DFT-PBE run on Ni2GaAs (Pmc21), (010) surface, 11.6 Å film (remark: doubtful) finished: DOS within ~0.2 eV of EF = 0.402 states/eV per atom
DFT-PBEsol run on ordered NbAs0.5P0.5 (Imm2) (remark: doubtful) finished: DOS within ~0.2 eV of EF = 0.174 states/eV per atom, average Fermi velocity = 3.135 10⁵ m/s
DFT-r2SCAN run on Ag6InSn (P4/mmm), Cd substituting for In, 1 in 4 finished: unit-cell parameter a = 5.976 Å, c = 4.155 Å, avg. dopant–NN distance (12 neighbors) = 2.958 Å, lattice volume change on a per-atom basis = -0.303 %
vdW-DF-C09 run on Rh2O3(II)-type diindium trioxide, (100) facet, 11.9 Å film finished: electron affinity = 4.96 eV [lab value: In2O3 (Ia-3): electron affinity = 4.5 eV]
PBE+D3(BJ) run on ordered SnS0.75Se0.5Te0.75 (Pm), substitutional Cl on the Se site (ClSe) (site 1 of 2), 1 in 4 finished: unit-cell parameter a = 6.704 Å, unit-cell edge length b = 3.898 Å, c = 12.27 Å, avg. dopant–NN distance (3 neighbors) = 2.837 Å, lattice volume change on a per-atom basis = 0.760 %
PET-OMAD-S (machine-learned potential) run on D022 NbPd3 (I4/mmm), neutral missing Pd atom (VPd) (site 1 of 2), 36-atom cell, Nb-rich finished: energy of formation = 1.46 eV
rev-vdW-DF2 run on WCrO6 (P4/n), sheet, 2 layers (remark: doubtful) finished: VBM depth below vacuum = 8.66 eV
PBE+D3(BJ) run on chalcopyrite copper aluminium ditelluride, (110) facet, 8.5 Å film finished: electron affinity = 4.13 eV
DFT-PBEsol run on ordered Mg1.5Zn0.5Sn0.5Si0.5O4 (R3m) finished: formation energy from the elements = -2.33 eV/atom
DFT-PBE run on rhombohedral BaTiO3 (R3m), Sn substituting for Ti, 1 in 7 finished: unit-cell parameter a = 5.761 Å, c = 7.094 Å, avg. dopant–NN distance (3 neighbors) = 2.075 Å, lattice volume change on a per-atom basis = 0.845 %
DFT (LDA) run on WVS4 (P-6m2) finished: DOS within ~0.4 eV of EF = 0.368 states/eV per atom, spin polarization near the Fermi level = -6.92 %, largest atomic spin magnetic moment = 0.503 μ_B
AM05 run on ordered Hf0.75Zr0.25N (P4/mmm) finished: DOS within ~0.4 eV of EF = 0.307 states/eV per atom
DFT (LDA) run on In5Al2As5Sb2 (R3m) (remark: doubtful: it includes the strain energy of another functional's geometry) finished: formation energy from the elements = -0.21 eV/atom
DFT-r2SCAN run on δ-tungsten mononitride (P-6m2) finished: DOS within ~0.2 eV of EF = 0.481 states/eV per atom, average Fermi velocity = 7.433 10⁵ m/s
DFT-PBEsol run on MgIn2, (010) slab, about 9 Å thick ({001} on the underlying tetragonal axes), with Al for the outermost In (remark: doubtful) finished: work function = 3.95 eV
DFT-r2SCAN run on ordered Ga0.6Al0.4P (R3m), (11-20) facet, 7.7 Å film (remark: doubtful: it includes the strain energy of another functional's geometry) finished: specific surface energy = 0.96 J/m2